Zn8Au3 [C2/m]; r²SCAN; average volume per atom 14.8 Å³/atom
NbRhCo4 [F-43m], neutral H interstitial, 24-atom cell, from the pure elements; r²SCAN (remark: doubtful: it includes the strain energy of another functional's geometry); energy of formation 0.52 eV